DFT results

unsupported 6-cation-layer (001) slab cleaved from ferroelectric o-HfO2 (Pca21), c-axis polarization, 1×2 cell (52 Å²) containing 1 O vacancy and 1 Ba in place of Hf, the dopants in the outermost cation plane on the P− side, with 2 OH⁻ adsorbed on P+ and 2 H⁺ on P−
functional: r2SCAN+rVV10
remark: not checked against measurements
mean effective coordination number (ECoN) of Ba: 6.1
average length of the bonds formed by barium: 2.741 Å
avg. Ba partial charge (Bader): 1.63 e
min. V_O–Ba spacing: 2.65 Å
bond-vector change averaged over bonds far from the dopants: 0.01 Å